AlGeSe (R-3m) / HSE06+D3 / calculated band-gap energy: 1.16 eV